First-principles data

At the DFT-PBEsol level, an atomically thin sheet of ordered Ta₀.₅Nb₀.₅S₂ (remark: doubtful: the cell and its end members may not have kept one structure) shows an alloy formation energy referenced to the corresponding TaS₂ and NbS₂ sheets of -2.372 meV atom⁻¹.
According to PET-OMat-S+D3(BJ) (machine-learned potential), ordered In₀.₇₅Ga₀.₂₅Se₀.₇₅S₀.₂₅ (Cm, #8) (remark: without LO-TO splitting) has a maximum zone-center phonon frequency (no LO-TO splitting) of 277 cm-1.